| Compound | Symmetry | Functional | Interband ε2 (0.5 eV) | Interband ε2 (0.75 eV) | Interband ε2 (1 eV) | Interband ε2 (1.25 eV) | Interband ε2 (1.5 eV) | Interband ε2 (2 eV) |
|---|---|---|---|---|---|---|---|---|
| CrPdP | P-62m, no. 189 | DFT (r2SCAN) | 20 | 19 | 20 | 21 | 24 | 19 |